DFT results

V_O defect in the vicinity of the polar-face 4H-SiC/nitrided SiO2 interface, 3.0 Å into the amorphous SiO2 film, measured from interface 1 (Si-polar (0001) surface of 4H-SiC in contact with nitrided SiO2), site with 2-fold coordination to Si; HSE06 hybrid DFT (remark: one site in one model; a metastable level; this method missed its lab check); transition level above valence band of 4H-SiC (+1/0) 0.45 eV; transition level below conduction band of 4H-SiC (+1/0) 2.69 eV; transition level above valence band of amorphous SiO2 (+1/0) 2.98 eV; transition level below conduction band of amorphous SiO2 (+1/0) 4.49 eV
H at an interstitial site near the interface between (0001)-oriented 4H-SiC and its Al2O3 overlayer, 3.7 Å into the amorphous Al2O3 from interface 1, the Si face, (0001), of 4H-SiC against Al2O3, bonded to 1 O at charge +1, bonded to 2 Al at charge -1; HSE06 hybrid DFT (remark: one site in one model; a metastable level; its depth differs with its charge; this method missed its lab check); transition level above valence band of 4H-SiC (0/-1) 0.45 eV; transition level below conduction band of 4H-SiC (0/-1) 2.69 eV; transition level above valence band of amorphous Al2O3 (0/-1) 2.40 eV; transition level below conduction band of amorphous Al2O3 (0/-1) 3.04 eV